Computed values

SevenNet-l3i5 (machine-learned potential) run on CrMoN2 [R-3m] (remark: not the ground state; doubtful: it relaxed to a cell whose proportions differ from the given one's by over 8%) finished: lowest zone-center optical phonon frequency (negative if imaginary) = -140.3 cm^-1
GGA-PBE run on ordered Hg0.4Zn0.6Se0.2Te0.8 [Imm2] finished: average volume per atom = 31.4 Å3/atom
SevenNet-0 (machine-learned potential) run on Bi2O2Se [I4/mmm], +1.6% biaxial strain in the (110) plane finished: strain-induced change in total energy = 4.211 meV/atom, average in-plane normal stress (+ tensile, − compressive) = 2.164 GPa
GFN1-xTB (tight binding) run on ordered W0.5Mo0.5S0.5Se1.5 [P3m1], +2% biaxial strain in the (0001) plane finished: average volume per atom = 19.4 Å3/atom
GGA-PBEsol run on L10 NiCu [P4/mmm], +0.5% uniaxial strain along [110] (remark: doubtful) finished: density of states within about 0.2 eV of the Fermi energy = 1.147 states/eV per atom
GGA-PBEsol run on Cs2LiBiBr6 [Fm-3m] finished: static dielectric constant κ = 16.4
rev-vdW-DF2 run on H [Cmmm] finished: calculated direct gap Eg,dir = 8.664 eV; vs lab value: H2 (solid, P63/mmc): band gap 15.0 eV (solid molecular hydrogen)
GGA-PBE run on δ-TaN finished: ΔHf = -0.84 eV atom⁻¹; vs lab value: TaN (hexagonal): formation enthalpy -251 kJ/mol, or -1.3 eV/atom (298 K)
EAM (force field) run on WMo2 [Fmmm], -1% biaxial strain in the (100) plane finished: strain-induced change in total energy = 5.243 meV/atom, average in-plane normal stress (+ tensile, − compressive) = -5.354 GPa
HSE run on Sr2HfPbO6 [I4/m] finished: calculated band-gap energy = 3.90 eV
PET-OMat-S (machine-learned potential) run on HfVS4 [Pc] finished: average volume per atom = 18.2 Å3/atom
GGA-PBE run on hexagonal InGaO3 [P6_3/mmc], -1.5% uniaxial strain along [0001] finished: me* = 0.17 m_0
GGA-PBE run on Cu2O [Pn-3m], +3% biaxial strain in the (001) plane finished: ρ = 5.906 g/cm3, mean nearest-neighbor separation = 1.872 Å, shortest Cu nearest-neighbour distance = 1.872 Å, longest Cu bond length in the first coordination shell = 1.872 Å, strain along the (001) plane normal = -5.175 %; vs lab value: unstrained Cu2O (cubic, Pn-3m): density 6 g/cm³
GGA-PBE run on Ag4PdNiSn2 [Pm] finished: density of states within about 0.2 eV of the Fermi energy = 0.408 states/eV per atom
GGA-PBEsol run on Sn2CO6 [C2] finished: ⟨d⟩ from the Sn site to its 4 NNs = 1.992 Å
PBE+U run on CsRbMnHgF6 [P4/nmm] finished: total magnetic moment per atom = 0.50 μB per atom